First-principles data

r²SCAN+rVV10 predicts that the reaction Al(iBu)3 → C12H26Al* + H* (by C-H scission; Al(iBu)3 = triisobutylaluminium) at a full inhibitor layer of aniline (bound by aniline → C6H6N* + ½ H2; 1.9 per nm²) on clean ruthenium (0001) surface (1.57 nm² cell) has a Bader partial charge on the reacting Ru atom in the transition-state structure of 0.06 e, a Bader partial charge on the reacting C atom in the transition-state structure of -0.15 e and a Bader partial charge on the reacting H atom in the transition-state structure of -0.02 e.